Simulation summary

| compound | symmetry | system | functional | remark | result |
|---|---|---|---|---|---|
| IrSi | Pnma | V migration by the vacancy mechanism, on Ir's site, paired with a vacancy of Ir, axes b < a < c | RPBE on r2SCAN geometries | not checked against measurements | vacancy–solute binding energy, positive for attraction 0.13 eV |
| CH3CHI on Cl/Rh(111) at an Cl precoverage of 6.0 atoms/nm² | - | A = 1.01 nm² | optB88-vdW//rev-vdW-DF2 | the same calculation in rev-vdW-DF2 missed its lab check on clean surfaces | E_form (ref. CH4(g), HI(g), H2(g)) 0.73 eV |
| ordered Hf0.5Zr0.5O2 | #7 | hafnium-site chromium (Cr_Hf), polar orthorhombic phase, Hf and Zr in alternate (001) planes, charge -2, spin 2, about C1 symmetry, nucleus: O with 2 Zr at 1.95 to 2.05 Å and 1 Cr at 2.28 Å, 2.28 Å from the atom with the most spin | hybrid DFT (HSE06) | - | smallest-magnitude principal value of the ¹⁷O hyperfine tensor -9.24 MHz; principal component of A(¹⁷O) with the second-largest magnitude -9.31 MHz; principal component of A(¹⁷O) with the largest absolute value -12.8 MHz; A_iso^core(¹⁷O) 0.59 MHz |
| H interstitial in 1:1:4 (In:Ga:Zn) amorphous In-Ga-Zn oxide | - | +1 charge, hydroxyl H on an O linked to Zn at 2.03, 2.12 Å and In at 2.14 Å, next O at 1.67 Å from H | DFT (r2SCAN) | a learned potential made the glass; this method's wavenumbers just missed their lab check | ν_O-H (harmonic) 3083 cm^-1; bond length d(O-H) 0.995 Å; H Bader charge 0.61 e |
| α-quartz SiO2 | #154 | complex formed by silicon-site gallium and silicon-site magnesium (Ga_Si–Mg_Si), charge 0, spin 1/2, about C1 symmetry, nucleus: Si with 4 O at 1.56 to 1.66 Å, 4.26 Å from the atom with the most spin | DD-PBE0 on HSE06 geometries | the isotropic part lacks core polarization | isotropic ²⁹Si hyperfine parameter A_iso -0.48 MHz; anisotropic ²⁹Si hyperfine constant b (A∥ = a + 2b) -0.25 MHz |
| AlN | - | complex formed by aluminum-site germanium and nitrogen-site sulfur (Ge_Al–S_N), charge -1, spin 1/2, about Cs symmetry, nucleus: Al with 4 N at 1.86 to 1.91 Å, 3.18 Å from the atom with the most spin, mean of 2 alike | DD-PBE0 on HSE06 geometries | the isotropic part lacks core polarization | ²⁷Al Fermi contact coupling A_iso 8.32 MHz; ²⁷Al dipolar hyperfine coupling b (A_∥ = a_iso + 2b) 0.49 MHz |
| MgO | - | magnesium-site manganese (Mn_Mg), charge 0, spin 5/2, about Oh symmetry, nucleus: Mn with 6 O at 2.16 Å, part of the defect and with the most spin | hybrid DFT (HSE06) | - | atomic spin population (Voronoi partitioning) 4.589 electrons; local s-channel spin population (PAW-sphere projection) 0.019 electrons; net p-electron spin within the atom's projector augmented-wave sphere 0.022 electrons; N_d↑ − N_d↓ in the atom's PAW sphere 4.491 electrons |
| Si0.5Ge0.5(100)-(2×1) with the dangling bond of every dimer atom saturated by one Cl | - | I atom (in H2ISi; bonded to Si) of reacted SiH2I2 (split into ClH2ISi (with Cl from the slab, with no bond to the surface) and I (on Ge)), adsorbate coverage of 0.82 per nm² | r2SCAN+rVV10 | one random arrangement of the alloy; other products may be lower | interatomic distance between bonded I and Si atoms 2.44 Å; height relative to the topmost heavy atom of the surface before adsorption 3.5 Å |
| amorphous Ga-Zn oxide (Ga:Zn = 5:1) | - | Ga atom (with a share of the trapped electrons; neighbours O at 1.92, 1.95 and 1.96 Å; nearest metal Zn at 2.43 Å; 3.13 Å from the defect) at interstitial H (charge -1; as a hydroxyl; nearest metals Ga at 2.3 Å, Ga at 2.4 Å, Ga at 2.6 Å, Zn at 2.7 Å and Ga at 3.1 Å) | LAK ΔSCF on r2SCAN geometries | not checked against measurements; a learned potential made the glass; metals trap two of the electrons; without the cell's charged background, about 0.2 eV higher per unit of positive charge | Ga 2p core-level shift (CLS) from the mean Ga binding energy in the pristine film -0.55 eV |
| V-for-Ta substitution in amorphous TaC | - | arithmetic mean over sites | PBEsol on r2SCAN geometries | not checked against measurements; a learned potential made the glass; sites were chosen for an easy hop of the host's atom | activation barrier for a jump into an adjacent vacant Ta site 1.23 eV |
| a Si dangling bond (backed by three O) near the interface of SiO2 on Si(001) (model 2) | - | 2.6 Å into the amorphous SiO2 from interface 1, total charge 0, reaction: Si-Cl + H2O → Si-OH + HCl | r2SCAN + transition-state theory with a kT/h prefactor | one path at one site in one model; not checked against measurements | log10 of the zero-point-energy-corrected forward reaction frequency in Hz (s⁻¹) at 125 °C -1.3; log10 of the zero-point-energy-corrected forward reaction frequency in Hz (s⁻¹) at 400 °C 4.7; log10 k_r (s⁻¹, ZPE-corrected, T = 125 °C) -8.0; log10 k_r (s⁻¹, ZPE-corrected, T = 400 °C) 0.8 |
| step from cyclo[CH(O)CHCHCHCHCH]* and O* (initial state) to cyclo[CCHCHCH(O)CHCH]* and OH* (final state) on the Ir(100) facet | - | - | harmonic transition-state theory on r2SCAN+rVV10//rev-vdW-DF2 | the same calculation in rev-vdW-DF2 missed its lab check on barriers; the barrier may be too low, as DFT didn't follow the whole path; a lower minimum lies just before the saddle | log10 k_fwd (s⁻¹ per site, unit coverages) at 200 °C -0.1; log10 k_fwd (s⁻¹ per site, unit coverages) at 300 °C 2.2; log10 k_fwd (s⁻¹ per site, unit coverages) at 400 °C 3.7 |
| Si dangling bond (backed by three O) with added Cl near the interface of SiO2 on Si0.5Ge0.5(001) strained to Si | - | d_int = 3.2 Å (in a-SiO2, from interface #2) | HISS | one site in one model; shallow levels aren't counted; a lower structure may be missing | stable charge state across the Si0.5Ge0.5 band gap 0.00 e |
| bare θ-TaN(0001), ending in Ta | - | surface Ta atom (bonded to H and 3 N, and to C of the adsorbate; level with the adsorbate-free surface's top heavy atom) beside reacted SiMe3(NMe2) (split into C4H12NSi (on Ta), CH2 (on Ta) and H (on Ta)), adsorbate coverage of 1.12 per nm² | RPBE ΔSCF on r2SCAN+rVV10 geometries | its lab check passed, but had no case like this; the surface is metastable, as it has a lower form; other products may be lower | Ta 4f7/2 relative binding energy (substrate line set to zero) -0.61 eV |
| GaN | - | complex formed by nitrogen-site fluorine and gallium-site lithium (F_N–Li_Ga), charge 0, atom: Li with 3 N at 1.96 to 1.98 Å and 1 F at 2.23 Å, part of the defect | PBEsol ΔSCF on r2SCAN geometries | such values missed their lab check, which had only other elements | Li 1s XPS chemical shift vs. Li on the Ga site (q = -2) 1.41 eV |
| formation of Nb(CH2)(CH3)2Cl2 and H2 from Nb(CH3)3Cl2 and a free H atom via gas-phase abstraction | - | - | ωB97X-D3(BJ) | a species has a lower, rearranged form | entropy of reaction at 298 K and 1 bar 29.5 J/(mol K); ΣZPE(products) − ΣZPE(reactants) -7.7 kJ/mol |